DD-RSH-CAM predicts that an I_Sb center in tetragonal ordered Ga0.5Al0.5Sb [P-4m2, tetragonal] (chemically ordered alloy) has a nearest-neighbour I–Al distance, charge state 0 of 2.77 Å and a distance of the I atom from the lattice site, charge 0 of 0.08 Å. DFT-HSE06 predicts that an I_Sb center in cubic AlSb [F-43m, cubic] has a nearest-neighbour I–Al distance, charge state 0 of 2.86 Å, a distance of the I atom from the lattice site, charge 0 of 0.10 Å, a nearest-neighbour I–Al distance, charge state -2 of 2.62 Å and a distance of the I atom from the lattice site, charge -2 of 1.57 Å.